[PET-MAD-S 1.6 (machine-learned potential)] Rb₂LiAlH₆ [P-3m1]: elastic constant C44 = 5.25 GPa, Poisson's ratio (Hill average) = 0.234, longitudinal speed of sound in a polycrystal = 3.692 km/s, transverse speed of sound in a polycrystal = 2.175 km/s, elastic Debye temperature = 293.8 K
[N12] Ga₂Al₅As₄Sb₃ [R3m]: elastic constant C44 = 32.90 GPa, Poisson's ratio (Hill average) = 0.256, Vickers hardness (empirical estimate) = 5.491 GPa, longitudinal speed of sound in a polycrystal = 4.985 km/s, transverse speed of sound in a polycrystal = 2.854 km/s, elastic Debye temperature = 323.0 K